Simulation summary

formula; space group; case; experiment; theory; remark; ε_s
cristobalite-type GeO2; P4_12_12; -; GeO2 (phase not stated): static permittivity = 7.44 (in the basal plane, 298 K, infrared); PBEsol; -; 5.7
Sr2SiO4; Fddd; -; -; PBEsol; -; 8.8
Cs2SnHgCl6; R-3; -; -; r2SCAN; -; 20.8
RbIO3; R3m; -; -; r2SCAN; -; 7.5
AgZnPO4; I-4; -0.8% (001) biaxial strain; -; r2SCAN; -; 6.6
CsNaPH; P3m1; at 1 GPa; -; PBEsol; -; 9.8
KNaO6At2; R3; -; -; r2SCAN; -; 14.8
CaTeF6; Fm-3m; -; -; PBEsol; -; 6.2
Sr3CaSn2O8; Pm; -; -; r2SCAN; -; 11.8
Ag2B2SeTe3; C2; -; -; PBEsol; doubtful; 12.7
Bi2TlO4F; C2/m; -; -; PBEsol; -; 40.0
Cu2ZnSiS2Se2; Fmm2; -; -; PBEsol; doubtful; 11.2
Cs4KH5; R-3m; -; -; PBEsol; -; 9.7
CuAgGa2Br8; C2; at 6 GPa; -; r2SCAN+D3(BJ); -; 5.8
BaSrSn2N4; I-4; uniaxial [110] strain of +0.5%; -; PBEsol; doubtful; 17.2
CsK4CuO2Se; P4/mmm; -0.75% uniaxial strain along [001]; -; r2SCAN+D3(BJ)-ATM; -; 7.8
HgMoO4; C2/c; uniaxial [100] strain of +1.6%; -; r2SCAN; -; 12.3
Ga4AlAs5; I-4; -; -; PBEsol; doubtful; 14.8
TiO2(B); -; -; TiO2 (tetragonal): static permittivity = 100 (at 1 MHz); r2SCAN; -; 29.8
Li2Ag2SeS; Pm; -; -; r2SCAN+D3(BJ); doubtful; 11.2
A-type La2O3; -; uniaxial [1-100] strain of -1.5%; unstrained La2O3 (hexagonal, P-3m1): static permittivity = 30; PBEsol; -; 26.3
NaTaF6; Fm-3m; -; -; PBEsol; -; 3.9
CsMgCuSe2; Cmme; -; -; PBEsol; -; 9.5
Ca5TeSe4; Immm; at p = 1.5 GPa; -; r2SCAN; -; 11.0